DFT results

Fe1 Pt2 Sn4 [No. 2]
functional: HISS
average DOS within approximately ±0.4 eV of the Fermi level: 0.242 states/eV per atom
maximum site-projected spin moment: 3.228 μ_B

Pb3 Se1 Zr5 [No. 193]
functional: HSE
average DOS within approximately ±0.4 eV of the Fermi level: 0.362 states/eV per atom

As2 In7 Sb5 [No. 12], substitutional Si impurity at the As site, 1 in 6
functional: r²SCAN
average DOS within approximately ±0.4 eV of the Fermi level: 0.516 states/eV per atom

Au1 Ba2 Sn3 [No. 69], substitutional Sb impurity at the Sn site (site 1 of 2), 1 in 12
functional: r2SCAN+SOC
average DOS within approximately ±0.4 eV of the Fermi level: 0.340 states/eV per atom

BaCa3Sn2Sb4 [C2]
functional: DFT-LDA
average DOS within approximately ±0.4 eV of the Fermi level: 0.411 states/eV per atom

Ag1 Al3 Ba1 [No. 107], neutral Ba-site vacancy, 25-atom cell
functional: HSE
average DOS within approximately ±0.4 eV of the Fermi level: 0.386 states/eV per atom

Pt1 Ru3 [No. 194], substitutional Ag impurity at the Ru site, 1 in 18
functional: GGA-PBEsol
average DOS within approximately ±0.4 eV of the Fermi level: 1.088 states/eV per atom

C2 Ge1 Si5 [No. 156], substitutional N impurity at the C site (next to 4 Si), 1 in 8
functional: r²SCAN
average DOS within approximately ±0.4 eV of the Fermi level: 0.178 states/eV per atom

Ag5 Pd4 Sn3 [No. 156], substitutional Cd impurity at the Ag site (site 2 of 5), 1 in 20
functional: HSE
average DOS within approximately ±0.4 eV of the Fermi level: 0.301 states/eV per atom

Y3Ag2Si4 [C2/m], neutral Y vacancy (site 1 of 2), 27-atom cell
functional: r²SCAN
average DOS within approximately ±0.4 eV of the Fermi level: 0.344 states/eV per atom

La1 Pd1 Si1 [No. 198], substitutional Sr impurity at the La site, 1 in 8
functional: GGA-PBEsol
average DOS within approximately ±0.4 eV of the Fermi level: 0.557 states/eV per atom

Cu5 Ge1 Pd6 [No. 71], neutral Cu-site vacancy (next to 8 Pd), 24-atom cell
functional: r²SCAN
average DOS within approximately ±0.4 eV of the Fermi level: 0.278 states/eV per atom